Simulation summary

Task: estimate the r²SCAN result for Fe<sub>2</sub>VTi in Fm-3m.
Answer: real part of the relative permittivity at 633 nm -0.26 and optical dielectric constant (imaginary part, 633 nm) 19

Task: estimate the r²SCAN+U result for CrAl<sub>7</sub>Bi<sub>4</sub>O<sub>18</sub> in P2.
Answer: minimum aluminum–oxygen bond distance d<sub>min</sub> 1.74 Å, minimum chromium–oxygen bond distance d<sub>min</sub> 1.95 Å and minimum bismuth–oxygen bond distance d<sub>min</sub> 2.15 Å

Q: What does HSE give for Tb2O(SeO3)2 in P42/ncm (remark: 4f levels left out)?
A: The calculated direct band gap is 4.63 eV.

Q: What does r²SCAN give for Ca3CoC4 in C2/m?
A: The ρ × λ (worst axis) is 271 ×10⁻¹⁶ Ω m².